First-principles data

formula & case & functional & remark & result \\
\hline
Mg on Al's site near the interface of amorphous Al2O3 on amorphous InGa3Zn2O8 & 0.0 Å into the amorphous InGa3Zn2O8 from interface 1, at a site bonded to 5 O & hybrid DFT (HSE06) & one site in one model; a metastable level; the glass itself may hold the carrier; this method missed its lab check & transition level above valence band of amorphous InGa3Zn2O8 (0/-1) 0.75 eV; transition level below conduction band of amorphous InGa3Zn2O8 (0/-1) 2.11 eV; transition level above valence band of amorphous Al2O3 (0/-1) 0.49 eV; transition level below conduction band of amorphous Al2O3 (0/-1) 4.95 eV \\
defect complex V_O + 2 H near the heterointerface of an amorphous HfO$_{2}$ film on amorphous InGa$_{3}$Zn$_{2}$O$_{8}$ & z = 0.7 Å into amorphous InGa$_{3}$Zn$_{2}$O$_{8}$, with z = 0 at interface 1 & HISS & one site in one model; the glass itself may hold the carrier; the passivant doesn't stay bonded at the defect; includes a wider rearrangement of the stack; the same calculation in HSE06 missed its lab check & transition level above valence band of amorphous InGa3Zn2O8 (+4/+2) 3.61 eV \\